{"formula": "ordered Ta0.5Nb0.5VO5", "sg": "Pm, monoclinic", "case": "+1% biaxial strain in the (100) plane, other dimensions held", "xc": "WC", "effective mass of electrons [m_0]": 1.19}